hexagonal InLaPt(11$\bar{2}$1) surface (P$\bar{6}$2m, hexagonal) by DFT-r2SCAN → surface energy γ 1.0 J/m²
triclinic Al$_{4}$Be$_{2}$GeN$_{8}$Si(1$\bar{1}$0) surface (P1, triclinic) by DFT-r2SCAN (remark: may be polar) → surface energy γ 2.3 J/m²
In2SnTe (Pmma), (103) surface by DFT-r2SCAN → surface energy γ 0.3 J/m²
monoclinic Co$_{3}$Se$_{4}$(30$\bar{1}$) surface by DFT-r2SCAN → surface energy γ 0.5 J/m²